Computed values

In2 Rh1, thin film exposing the (10-10) face, about 13 Å thick, with Al for the outermost In | HSE12s | calculated bandgap energy: 0.00 eV
Mg2 S1 Te1 [I-42d], (110) facet, 6.4 Å film | DFT (PBEsol) | ionization energy: 5.68 eV
Hf2Mo3Si4 [P21/c], (010) surface, 10.0 Å film | HSE06 hybrid DFT | calculated bandgap energy: 0.00 eV
Co2 Rh1 [P4/nmm], (100) facet, 5.2 Å film | r2SCAN meta-GGA (remark: doubtful: it includes the strain energy of another functional's geometry) | E_surf: 2.36 J/m2
α-lead monoxide [P4/nmm], As_Pb, 1 in 16 | HSE06 hybrid DFT | calculated max. energy gap near E_F: 1.766 eV | calculated energy gap between occupied and unoccupied states: 0.000 eV [measured: undoped PbO (litharge (α, tetragonal), P4/nmm): band gap 1.9 eV]
double perovskite LiLa2SbO6, (010) facet, 8.6 Å film | HSEsol+SOC | EA: 2.58 eV
BiSbS3 [C2/m] | rev-vdW-DF2 | average volume per atom: 24.9 Å^3/atom
stannite CZGSe, Si_Se, 1 in 16 | N12 (remark: doubtful: it includes the strain energy of another functional's geometry) | energy of substitution: 2.35 eV
Cl6 Nb1 Rb2 [Fm-3m], vanadium substituting for Nb, 1 in 4 | r2SCAN meta-GGA | unit cell dimension a: 10.07 Å | volume change per atom: 0.135 %
SrPbSe2 [R-3m], (11-20) surface, 8.7 Å film | DFT-LDA | ionization energy: 4.52 eV
Mo1 P2 Sb2 W1 [Cm], Te_Sb (next to 1 Mo, 1 P and 2 W), 8.33% Te | r2SCAN meta-GGA | unit cell dimension a: 12.04 Å | lattice parameter b: 3.290 Å | unit-cell parameter c: 5.448 Å | mean dopant–neighbour distance over the 4 closest atoms: 2.724 Å | volume change per atom: 0.207 %
magnesium germanium nitride [P2_1/c], (010) facet, 9.8 Å film | r2SCAN meta-GGA | E_surf: 1.57 J/m2